Computed values

r²SCAN gives an In atom (neighbours O at 2.00, 2.07, 2.09 and 2.16 Å; nearest metal Zn at 3.13 Å; 2.24 Å from the defect) at an O vacancy (charge +2; the missing O was bonded to 2 In and 1 Zn; nearest metals Zn at 2.1 Å, In at 2.2 Å, In at 2.4 Å, Ga at 3.1 Å and Ga at 3.4 Å) in InGaZnO4 in the amorphous phase (remark: such values missed their lab check, which had only other elements; a learned potential made the glass) a quadrupole coupling C_Q of ¹¹⁵In of -325 MHz and a field-gradient asymmetry η of 0.46.